formula  symmetry  case  method  remark  Hf-177 isotropic HFCC [MHz]  ¹⁷⁷Hf anisotropic hyperfine parameter b (A∥ = a + 2b) [MHz]
monoclinic hafnium(IV) oxide  -  C-Ta pair (C(O)–Ta(Hf)), charge +2, spin 1/2, on the O site with 3 Hf at a mean 2.08 Å, about C1 symmetry, nucleus: Hf with 7 O at 2.04 to 2.30 Å, 3.07 Å from the atom with the most spin  r2SCAN on HSE06 geometries  hardly checked against measurements for such a metal; the isotropic part lacks core polarization  13.8  0.94
HfSiO4  I41/amd  F on O's site next to a vacancy of Hf, charge 0, spin 1/2, about C1 symmetry, nucleus: Hf with 8 O at 2.11 to 2.27 Å, 4.17 Å from the atom with the most spin  DD-PBE0 on HSE06 geometries  this charge is never the stable one; the isotropic part lacks core polarization  -1.30  0.13
HfZrO4  Pc  Ga on Hf's site next to Ti on Hf's site, polar orthorhombic phase, Hf and Zr in alternate (001) planes, charge 0, spin 1/2, about C1 symmetry, nucleus: Hf with 7 O at 2.10 to 2.28 Å, 3.5 Å from the atom with the most spin  r2SCAN on HSE06 geometries  hardly checked against measurements for such a metal; a lower, rearranged state exists; the isotropic part lacks core polarization  -15.2  0.34